First-principles data

## KGdAu₂Sb₂ (P3̄m1, No. 164)
r²SCAN+rVV10 results
shortest Au–Sb distance: 2.70 Å
shortest Gd–Au distance: 3.14 Å
shortest K–Sb distance: 3.59 Å

## SrHAsO₄·H₂O (Pbca, No. 61)
r2SCAN results
splitting of the top two valence bands: 0.00 eV

## YHSe (P6̄m2, No. 187)
HSE06 results
theoretical smallest direct gap: 2.74 eV
theoretical electronic band gap Eg with SOC included: 2.30 eV

## YFe₂Co₂B (Cmm2, No. 35)
r2SCAN results
ρλ along the worst axis: 105 ×10⁻¹⁶ Ω m²